DFT results

amorphous InGaZnO4 (a-InGaZnO4), Zn atom (with a share of the trapped electrons; neighbours O at 2.08, 2.15, 2.22 and 2.23 Å; nearest metal In at 2.56 Å; 4.61 Å from the defect) at interstitial H (charge -1; as a hydroxyl; nearest metals Ga at 2.3 Å, In at 2.4 Å, Ga at 2.4 Å, Ga at 2.6 Å and In at 3.0 Å)
functional: LAK on r²SCAN geometries
remark: such values missed their lab check; a learned potential made the glass; metals trap two of the electrons, and in HSE06 such forms are almost never as stable as charge +1; includes a lasting rearrangement of the glass
⁶⁷Zn C_Q: -13.1 MHz
EFG asymmetry parameter η: 0.08